crystal, space group, theory, integrated solar absorptance A_sol of an optically flat surface [%], −ε1/ε2 at 300 nm, 300 nm reflectivity [%], daylight transmittance at a film thickness of 10 nm [%], ΔR between polarizations at 300 nm [points]
Li2MgGe3, "P2/m, #10", DFT-r2SCAN, 24, 0.52, 51, 21, 31